Computed values

formula	functional	result
Nb in place of one Co atom 4.3 Å below the Co/Si-terminated CoSi(100) surface	rev-vdW-DF2	z(Nb) − z(top atoms of clean surface) -4.23 Å; Nb off-centering distance 0.12 Å; distance between Nb and the closest Si atom 2.42 Å; distance between Nb and the closest Co atom 2.68 Å; atoms-in-molecules (AIM) charge of niobium 0.75 e; maximal displacement magnitude among host atoms 0.28 Å
single Nb_Al defect 4.7 Å beneath the Al-terminated (001) surface of θ-CuAl2	rev-vdW-DF2	z(Nb) − z(top atoms of clean surface) -4.70 Å; Nb off-centering distance 0.26 Å; distance between Nb and the closest Al atom 2.67 Å; distance between Nb and the closest Cu atom 2.70 Å; atoms-in-molecules (AIM) charge of niobium 0.14 e; maximal displacement magnitude among host atoms 0.21 Å